Calculated properties

r2SCAN+rVV10 gives a t-HfO₂ (101) slab in vacuum (P42/nmc, 8 cation layers) (hkl relative to a 3.6 Å × 3.6 Å × 5.2 Å cell, unpassivated) (remark: not checked against measurements) a mean nearest-neighbor cation–anion distance in cation layer 1 from the surface (two-face average) of 2.154 angstrom, a mean nearest-neighbor cation–anion distance in cation layer 2 from the surface (two-face average) of 2.149 angstrom, a mean nearest-neighbor cation–anion distance in cation layer 3 from the surface (two-face average) of 2.147 angstrom and a mean nearest-neighbor cation–anion distance in cation layer 4 from the surface (two-face average) of 2.144 angstrom.
transition-state theory on HSE06-D3(BJ)//r2SCAN+rVV10 gives the reaction N-H* + WF6 → N-WF5* + HF at a full inhibitor layer of acetylacetone (enol) (bound by Hacac + NH2* → C5H7O2* + NH3; 3.4 per nm²) on amorphous Si3N4 with 4.3 NH2 and 4.3 NH per nm² (1.16 nm² cell, gas at 10 Pa) (remark: not checked against measurements; a structure isn't fully relaxed; from a constrained structure, not a true saddle; its edge-sharing tetrahedra may be unusually reactive; one patch of a glass that a learned potential made; the slab has a lower form; with estimated vibrations) a log10 of the forward rate constant from the adsorbed state (s⁻¹) at 400 °C of -16.5.
PBE0-D3(BJ) gives the gas-phase reaction Al(CH3CH(CH3)O)(CH3)2 → AlH(CH3)2 + CH3C(CH3)O (remark: the same calculation in ωB97M-V missed its lab check) a reaction enthalpy at 298 K of 189.6 kJ/mol and a ΔS at 298 K and 1 bar of 172 J/(mol K).
RPBE at r2SCAN's lattice predicts that the (Ge_Al + Hᵢ) complex in alpha-Al₂O₃ [R-3c] (defect charge 0, C3 point symmetry) has a hydrogen–germanium bond distance in the defect center of 1.501 angstrom.
HSE06 on r2SCAN geometries predicts that an O atom (bonded to 1 In, 2 Ga and 1 Zn; 3.93 Å from the defect) at interstitial H (charge +1; as a hydroxyl; nearest metals Zn at 2.6 Å, In at 2.7 Å, In at 2.8 Å, Ga at 3.2 Å and Ga at 3.2 Å) in InGaZnO₄ (amorphous, low density, 5.53 g/cm³) (remark: such values missed their lab check; a learned potential made the glass; includes a lasting rearrangement of the glass) has a C_Q (e²qQ/h) of ¹⁷O of 2.47 MHz.
r2SCAN+rVV10 gives anatase TiO₂ co-doped with 2 Ga and 2 Sb on Ti sites per 8 formula units (lowest in energy of the arrangements tried, cell shape and volume relaxed, space group P2) (remark: not checked against measurements) a ⟨Sb–X⟩ bond length of 1.973 angstrom, an effective number of neighbours coordinating antimony of 6, a ⟨Ti–X⟩ bond length of 1.947 angstrom, an effective number of neighbours coordinating titanium of 5.9, a ⟨Ga–X⟩ bond length of 1.986 angstrom and an effective number of neighbours coordinating gallium of 6.
rev-vdW-DF2//r2SCAN+rVV10 predicts that MoF6 adsorbed on methylated amorphous SiO2 (a model of SiOCH), with 2.8 Si-CH3 and 1.4 OH per nm² (1.45 nm² cell) (remark: not checked against measurements; one patch of a glass that a learned potential made; the slab may have a lower form) has an adsorption energy for molecular (undissociated) adsorption, negative if favorable of -0.40 eV.
LDA gives tetragonal (P42/nmc) ZrO2 with Lu on 6.25% of the cation sites and Nb on 6.25% of the cation sites (stress-free, one quasi-random Zr28Lu2Nb2O64 cell) (remark: the same calculation in r2SCAN+rVV10 missed its lab check) a tr(ε^S)/3 (static, relative) of 38.6, an ε_min^S (static, smallest principal value) of 23.1, an intermediate principal component of the static permittivity tensor (clamped) of 40.3 and a largest principal low-frequency dielectric constant, clamped (fixed strain) of 52.3.
r²SCAN predicts that N-doped amorphous In-Zn-O (one N_O, In:Zn = 1:3) (oxygen position formerly bound to four zinc atoms at 1.92, 1.96, 1.99 and 2.02 Å, Fermi level at the bottom of the conduction band, relative to half a molecule each of N₂ and O₂) (remark: a learned potential made the glass; not checked against measurements, and a related check on crystals missed; a single hole may be bound too weakly; one site in one model) has a defect formation energy E^f[X^q] for q = 0 of 4.50 eV.
HSE06 gives the Cl_C defect in 4H-SiC [P6₃mc] (4H polytype, charge +2, spin 1/2, on the hexagonal site of C, about Cs symmetry, nucleus: C with 4 Si at 1.83 to 1.90 Å, 1.83 Å from the atom with the most spin, mean of 2 alike) a smallest-magnitude principal component of the carbon-13 HFC tensor of 12.8 MHz, a principal ¹³C hyperfine coupling constant of intermediate magnitude of 12.9 MHz, a ¹³C hyperfine principal value Azz (largest in magnitude) of 19.8 MHz and a core-polarization contribution to the ¹³C isotropic hyperfine coupling constant of -0.82 MHz.
r2SCAN+rVV10 predicts that rutile TiO2 with 1 Sn for Ti in 8 formula units ((110) film clamped to the lattice of IrO2, space group P1) (remark: not checked against measurements) has a fractional contribution of oxygen to the valence band edge of 1, a Ti weight at the conduction band minimum (CBM) of 0.95 and an O weight at the conduction band minimum (CBM) of 0.05.
PW6B95-D3(BJ)//ωB97X-D3(BJ) gives the gas-phase reaction Si(CH3)2(N(CH3)2)2 + Si(OH)(OSiH3)3 → Si(OH)(CH3)2(N(CH3)2) + Si(OSiH3)3(N(CH3)2) (second reactant: a molecular model of a lone silanol; surface modeled: silica) (remark: not checked against measurements) a singlet TS enthalpy relative to isolated reactants (T = 298 K) of 60.5 kJ/mol.
r2SCAN+rVV10 predicts that the reaction Si-CH3 + H2O → Si-OH + CH4 of one molecule with one Si-CH3 bond in porous carbon-doped oxide (SiCOH) with a methyl-to-silicon ratio of 2:3 (Si₂₇C₁₈O₄₅H₅₄ supercell) (attack on Si bonded to 3 O and 1 C, cleaving one typical 1.84 Å bond to C that carries 3 H and 1 Si, at 110°, 111° and 111° to that bond) (remark: this method missed its lab check on reaction energies; the glass is a bond-switching model) has a final-state energy relative to the free reactant molecule and pristine glass (by-product in the gas phase, negative if exoergic) of -1.14 eV.
r²SCAN gives an O atom (bonded to 3 In and 1 Zn; 3.99 Å from the defect) at interstitial H (charge +1; as a hydroxyl; nearest metals In at 2.6 Å, In at 2.6 Å, In at 2.8 Å, In at 2.9 Å and In at 3.1 Å) in amorphous indium gallium zinc oxide with an atomic ratio of In:Ga:Zn = 3:1:1 (remark: not checked against measurements; a learned potential made the glass; without the cell's charged background, about 0.2 eV higher per unit of positive charge; with the core hole its sign may differ) an initial-state O 1s core-level binding energy shift relative to the O average in the defect-free film of 0.26 eV and an initial-state O 1s core-level binding energy shift relative to the same atom in the defect-free structure of 0.10 eV.
B3LYP-D4/C-PCM with no outer waters gives [MoO₃(C₉H₆NO)(H₂O)]- (solvent: water) (distorted octahedral, singlet, ligand bound by 1 phenolic O and 1 ring N; ligand, in any protonation state: 8-hydroxyquinolinate) a bond distance d(O–H) for the H with the most positive atomic charge of 0.970 angstrom, a zero-point energy correction of 430.0 kJ/mol and a coordination number of Mo of 6.
r2SCAN ΔSCF on r2SCAN+rVV10 geometries gives a Si atom (bonded to 3 H and N, and to 3 Mo of the surface) of intact adsorbed SiH3(NiPr2) on bare Mo(110) (coverage 0.89 per nm²) (remark: its lab check passed, but had no case like this; at best metastable, as a reacted form is lower) a Si 2p3/2 binding energy (referenced to the Fermi level, calibrated to one measured line) of 100.38 eV.